Compound  Symmetry  Case  Theory  Remark  Result
interstitial H near the interface of SiO2 on the polar faces of 4H-SiC  -  4.1 Å into the amorphous SiO2 from interface 2, the C face, (000-1), of 4H-SiC against SiO2, bonded to 1 O at charge +1, bonded to 1 Si at charge -1  HISS  one site in one model; a metastable level in HSE06; the same calculation in HSE06 missed its lab check  0/-1 trap level above the valence band edge of 4H-SiC 2.61 eV
Si  -  aluminum-carbon pair (Al_Si–C_Si), charge -1, atom: C with 3 Si at 1.97 Å and 1 Al at 2.09 Å, part of the defect  PBEsol ΔSCF on r2SCAN geometries  such values missed their lab check; one k-point can split like atoms by about 0.3 eV  C 1s core-level binding energy shift relative to substitutional C on the Si site in charge state 0 -0.84 eV
Si(OEt)4 adsorbed on Ru(0001), with a quarter layer of O in hcp hollows (2×2)  -  non-dissociative adsorption, θ = 0.99 nm⁻²  vdW-DF2  not checked against measurements  adsorption energy, defined as E(adsorbate/surface) − E(surface) − E(free adsorbate) -1.00 eV
low-density amorphous structure of InGaZnO4 at 4.75 grams per cubic centimetre  -  O atom (bonded to 2 In and 2 Zn; 2.66 Å from the defect) at an O vacancy (charge +2; the missing O was bonded to 3 In and 1 Ga; nearest metals In at 2.0 Å, Ga at 2.2 Å, In at 2.4 Å, In at 2.8 Å and Zn at 3.5 Å)  r2SCAN  not checked against measurements; a learned potential made the glass; without the cell's charged background, about 0.2 eV higher per unit of positive charge; with the core hole its sign may differ  initial-state O 1s binding energy relative to the average for oxygen in the defect-free film 0.45 eV; initial-state contribution to the O 1s binding energy shift, referenced to the same atom with no defect present 0.20 eV
the gas-phase reaction MoO2(tBu-amd)2 + NH3 → MoO2(NH2)(tBu-amd) + HtBu-amd  -  tBu-amd: N,N'-di-tert-butylacetamidinato  transition-state theory on r2SCAN-D4//PBE0-D3(BJ)  not checked against measurements; the barrier from the reactants' complex may be much higher  base-10 logarithm of the per-molecule reaction rate in s⁻¹ at 200 °C and p(co-reactant) = 100 Pa -5.6; base-10 logarithm of the per-molecule reaction rate in s⁻¹ at 300 °C and p(co-reactant) = 100 Pa -4.3; base-10 logarithm of the per-molecule reaction rate in s⁻¹ at 400 °C and p(co-reactant) = 100 Pa -3.4
Zr single atom + V_S(top) in free-standing 1H-MoS2 monolayer  -  -  rev-vdW-DF2 on r2SCAN+rVV10 geometries  the same calculation in r2SCAN+rVV10 missed its lab check  maximum binding energy over all sites, relative to the free atom (positive = bound) 6.94 eV; E_TS − E_free atom for penetration through the sheet -1.74 eV; ΔE_min (ref. adatom on pristine sheet) -3.54 eV; energy of the penetration transition state referenced to the adatom on the pristine sheet 1.67 eV
amorphous indium gallium zinc oxide with an atomic ratio of In:Ga:Zn = 10:1:1  -  Zn atom (bonded to 4 O at 1.91 to 2.04 Å), quenched, defect-free, sample ID 4  r2SCAN  such values missed their lab check; a learned potential made the glass; the sign means little, as η is near 1  zinc-67 quadrupolar coupling C_Q -16.7 MHz; quadrupole asymmetry parameter η 0.99
alpha-quartz SiO2  P3221  interstitial O, charge +1, spin 1/2, about C1 symmetry, nucleus: O with 2 Si at 1.58 to 1.64 Å, 3.34 Å from the atom with the most spin  HSE06  -  ¹⁷O Fermi contact term -1.23 MHz; uniaxial hyperfine constant b of the oxygen-17 nucleus (A∥ = a + 2b) -3.03 MHz; ¹⁷O NQCC -5.53 MHz; η 0.20; atomic spin population (Voronoi partitioning) 0.015 electrons; p-projected spin magnetization within the atom's PAW sphere 0.013 electrons